Si-substituted wurtzite GaN (cation-site fraction 12.5%) with compensating cation vacancies (cation-site fraction 4.17%), stress-free, Ga40Si6N48 SQS supercell, one configuration; r²SCAN+rVV10 (remark: not checked against measurements); static permittivity perpendicular to c (at fixed strain) 9.54; static permittivity along c (at fixed strain) 10.53
a-WO3 with 4.1 OH/nm² (W native oxide model), reaction RuCpEt(CO)2 → Ru(C5H5)Et(CO)* + CO (RuCpEt(CO)2 = dicarbonyl(cyclopentadienyl)(ethyl)ruthenium), 1.46 nm² slab cell, gas phase at 10 Pa; transition-state theory on r²SCAN+rVV10 (remark: this method missed its lab check on sticking probabilities; may be too low, as electrons probably enter the slab's coarsely sampled conduction band; one patch of a glass that a learned potential made; with estimated vibrations); log10 of the prefactor of the reaction from the adsorbed state in s⁻¹ (250 °C) 13.2; log10 of the rate constant of the reaction from the adsorbed state in s⁻¹ (250 °C) -5.2
bare TiN(100) surface, tricarbonyl(cycloheptatriene)molybdenum adsorbed on a full inhibitor layer of butylphosphonic acid (bound by BuPO3H2 → PC4H10O3* + ½ H2; 5.6 per nm²), supercell area of 1.78 nm²; optB88-vdW//r²SCAN+rVV10 (remark: not checked against measurements); molecular adsorption energy (negative if bound) -0.57 eV
a free-standing (010) film of 8 cation layers cut from polar orthorhombic (Pca21) Hf0.5Zr0.5O2, polar axis c, Hf and Zr in alternate planes, with 2 × (O replaced by 2 F) on each face per 27 Å² cell; HSE06 on r²SCAN+rVV10 geometries (remark: this method missed its lab check; the k-mesh can miss a band edge); ionisation energy (from the bulk band edge, mean of both faces) 8.58 eV
amorphous phase of In-Ga-Zn-O with 5:1:3 cation stoichiometry, O atom (bonded to 2 In and 2 Zn; 3.60 Å from the defect) at interstitial H (charge -1; as H on metal; nearest metals Zn at 1.7 Å, Zn at 1.8 Å, Zn at 1.9 Å, In at 3.3 Å and In at 3.3 Å); r2SCAN meta-GGA (remark: not checked against measurements; a learned potential made the glass; usually not the lowest form at this charge; without the cell's charged background, about 0.2 eV higher per unit of positive charge; with the core hole its sign may differ); initial-state O 1s binding-energy shift (relative to its element's mean in the defect-free film) 0.24 eV; initial-state O 1s binding-energy shift (relative to the same atom without the defect) 0.06 eV
AlN(10-10), with one OH on each top Al and one H on each top N, band of the O-H stretch of weakly hydrogen-bonded OH bonded to Al (6 modes per cell), 0.9 nm² cell; r²SCAN+rVV10; mean length of the stretching bonds 0.965 Å; Cartesian force constant between the bond's two atoms (along the bond) 48.4 eV/Å²; hydrogen-bond length from H to O 2.35 Å
β-Si3N4(0001) slab terminated by 6.0 NH2 and 6.0 NH per square nanometer of surface, Hf atom (in C7H13HfN2; bonded to 2 N and 5 C, and to N of the surface) of the adsorbed product of the step N-Hf(C5H5)(NMe2)2* + NH3 → N-Hf(C5H5)(NH2)(NMe2)* + HNMe2 (earlier: HfCp(NMe2)3 binds at N-H and loses NMe2 as HNMe2), adsorption density 0.67 nm⁻²; PBEsol ΔSCF on r²SCAN+rVV10 geometries (remark: not checked against measurements; the product may have lower forms; less sure for a transition metal in a compound); core-level Hf 4f7/2 binding-energy shift (relative to Hf bonded to 3 N and 5 C in gaseous HfCp(NMe2)3) -0.92 eV
AlSb, B interstitial; DD-RSH-CAM; distance from the B atom to its nearest neighbour, Al (charge -1) 2.10 Å
the gas-phase reaction Ru(C2H5)Cp(CO)2 + SiH(OSiH3)3 → Ru(Si(OSiH3)3)Cp(CO)2 + C2H6, second reactant: a molecular model of a hydride; surface modeled: silica; transition-state theory with Eckart tunneling on PW6B95-D3(BJ)//ωB97X-D3(BJ) (remark: not checked against measurements; part of the path wasn't followed, so the barrier may be higher; a far lower saddle may exist); log10 of the rate constant in cm³ molecule⁻¹ s⁻¹ (100 °C, high-pressure limit) -32.3; log10 of the rate constant in cm³ molecule⁻¹ s⁻¹ (200 °C, high-pressure limit) -28.8; log10 of the rate constant in cm³ molecule⁻¹ s⁻¹ (300 °C, high-pressure limit) -26.5; log10 of the rate constant in cm³ molecule⁻¹ s⁻¹ (400 °C, high-pressure limit) -24.8
TiO2 (anatase, 8 f.u.) with Lu on 1 of the Ti sites and F on 1 of the O sites, lowest arrangement found, stress-free, space group Cmm2; r²SCAN+rVV10 (remark: not checked against measurements); shortest lattice constant 3.778 Å; middle lattice constant 3.821 Å; longest lattice constant 9.889 Å; volume per formula unit 35.69 Å³; largest displacement from an ideal site 0.56 Å
breaking of the Mo-O bond in a cluster model of MoO3, MoO2(OH)-OMoO2OH, on reaction with HBr in the aqueous phase, with 3 extra waters treated explicitly, 1 mol L⁻¹ preassembled etchant, metal first coordinates the incoming group; LC-ωPBE-D3(BJ)/SMD//B3LYP-D4 (remark: this method missed its lab check; includes the metal's uptake of water; the metal may hold too few waters; forms with a further bridge, which can be much lower, were left out); Gibbs energy of the reactant complex relative to the separated reactants (25 °C) 3.7 kJ/mol; Gibbs energy of the first transition state relative to the separated reactants (Mo-Br forms, 25 °C) 24.2 kJ/mol; Gibbs energy of the intermediate relative to the separated reactants (with the bond whole and a new group other than water on the metal, 25 °C) 19.6 kJ/mol; Gibbs energy of the product complex relative to the separated reactants (25 °C) 34.2 kJ/mol
gaseous Mo(CO)(PMe3), name: carbonyl(trimethylphosphine)molybdenum; ωB97M-V//ωB97X-D3(BJ); Mo 4d share of the orbital emptied by vertical ionization 68 %; O 2p share of the orbital emptied by vertical ionization 17 %; C 2p share of the orbital emptied by vertical ionization 13 %; root-mean-square radius of the orbital emptied by vertical ionization 1.6 Å